Simulation summary

TmNiGa (Pnma); r²SCAN; Ga NQCC (absolute value): 25.4 MHz; highest nuclear quadrupole resonance frequency of gallium: 12.7 MHz
LaMgGa (Pnma); r²SCAN; Mg NQCC (absolute value): 0.445 MHz; highest nuclear quadrupole resonance frequency of magnesium: 0.127 MHz; electric field gradient (EFG) Vzz at gallium nuclei: -3.88 ×10²¹ V/m²; electric field gradient asymmetry η at the gallium nucleus: 0.03; Ga NQCC (absolute value): 16.0 MHz; highest nuclear quadrupole resonance frequency of gallium: 8.02 MHz